Simulation summary

Q: What does DFT (r2SCAN) give for the Al2Ni2Y (1 0 0) surface (space group I4/mmm) (8.1 Å thick)?
A: The specific surface energy is 1.60 J/m2.

Q: What does DFT (LDA) give for a (0 1 0)-oriented surface of Li3TaO4 (trilithium tantalate) (space group C2/m) (7.6 Å thick) (remark: doubtful: it includes the strain energy of another functional's geometry)?
A: The specific surface energy is 1.78 J/m2.

Task: estimate the BEEF-vdW result for the FeIr2Rh (1 0 0) surface (space group I-4m2) (7.5 Å thick) (remark: doubtful: it includes the strain energy of another functional's geometry).
Answer: specific surface energy 2.59 J/m2

Q: What does DFT (LDA) give for the Bi2In6Ni (10-10) surface (space group P-62m) (13.8 Å thick) (remark: doubtful: it includes the strain energy of another functional's geometry)?
A: The specific surface energy is 0.52 J/m2.

Q: What does BEEF-vdW give for the Ba8Pd2Pt3 (1 1 0) surface (space group C2/m) (15.3 Å thick) (remark: doubtful: it includes the strain energy of another functional's geometry)?
A: The specific surface energy is 0.42 J/m2.

Q: What does optB88-vdW give for the HfIr2Sc2 (11-20) surface (space group P-3m1) (8.9 Å thick) (remark: doubtful: it includes the strain energy of another functional's geometry)?
A: The specific surface energy is 1.83 J/m2.

Q: What does BEEF-vdW give for the (100) surface of LaMnTiGe2 (space group I-4m2) (8.1 Å film) (remark: doubtful: it includes the strain energy of another functional's geometry)?
A: The specific surface energy is 1.59 J/m2.

Task: estimate the DFT (PBEsol) result for the (110) surface of SrLaAgIn (space group F-43m) (5.5 Å film).
Answer: specific surface energy 0.63 J/m2

Task: estimate the r2SCAN+D3(BJ)+SOC result for the (111) surface of L12 Pt3In (space group Pm-3m) (4.6 Å film).
Answer: specific surface energy 1.88 J/m2

Task: estimate the DFT (PBEsol) result for the 6R-calcium disilicide (11-20) surface (space group R-3m) (5.8 Å thick).
Answer: specific surface energy 0.89 J/m2

Task: estimate the DFT (r2SCAN) result for the CGe4 (11-20) surface (space group R-3m) (3.7 Å thick).
Answer: specific surface energy 0.64 J/m2

Task: estimate the DFT (PBEsol) result for the Cr2FeSe4 (0 1 0) surface (space group C2/m) (5.4 Å thick) (remark: doubtful).
Answer: specific surface energy 0.60 J/m2

Task: estimate the hybrid DFT (HSE06) result for the HfN5Ti2V2 (1 1 0) surface (space group I4/mmm) (8.5 Å thick) (remark: doubtful: it includes the strain energy of another functional's geometry).
Answer: specific surface energy 1.17 J/m2

Q: What does DFT (r2SCAN) give for the NY3Zn (1 0 0) surface (space group Cmcm) (5.3 Å thick)?
A: The specific surface energy is 1.26 J/m2.

Q: What does DFT (r2SCAN) give for the (100) surface of Au3Sn2 (space group Fdd2) (8.6 Å film)?
A: The specific surface energy is 0.47 J/m2.

Q: What does hybrid DFT (HSE06) give for the (001) surface of Ta4NbC4 (space group I4/m) (6.7 Å film) (remark: doubtful: it includes the strain energy of another functional's geometry)?
A: The specific surface energy is 1.96 J/m2.

Task: estimate the SevenNet-0 (machine-learned potential) result for the (100) surface of CaNbBi2O8 (space group Cmmm) (10.4 Å film).
Answer: specific surface energy 0.54 J/m2

Task: estimate the DFT (LDA) result for the MoNi2Pt (1 0 0) surface (space group I4/mmm) (7.5 Å thick) (remark: doubtful: it includes the strain energy of another functional's geometry).
Answer: specific surface energy 3.08 J/m2

Task: estimate the HSE12 result for the Al2NiRu2 (1 1 0) surface (space group I4mm) (4.2 Å thick) (remark: doubtful: it includes the strain energy of another functional's geometry).
Answer: specific surface energy 2.15 J/m2

Task: estimate the N12 result for the CuSr2 (1 0 0) surface (space group I4/mcm) (11.4 Å thick) (remark: doubtful: it includes the strain energy of another functional's geometry).
Answer: specific surface energy 0.49 J/m2

Q: What does DFT (r2SCAN) give for the GeNNiSr (1 0 0) surface (space group P4/nmm) (7.5 Å thick)?
A: The specific surface energy is 1.20 J/m2.

Task: estimate the hybrid DFT (HSE06) result for the AgS2Y (1 0 0) surface (space group C2/m) (13.0 Å thick).
Answer: specific surface energy 0.33 J/m2

Q: What does EAM (force field) give for the CoNiPt2 (1 0 0) surface (space group I4/mmm) (5.7 Å thick)?
A: The specific surface energy is 2.51 J/m2.

Q: What does BEEF-vdW give for the AlBiO3 (1 0 0) surface (space group Pnma) (10.8 Å thick) (remark: doubtful: it includes the strain energy of another functional's geometry)?
A: The specific surface energy is 0.96 J/m2.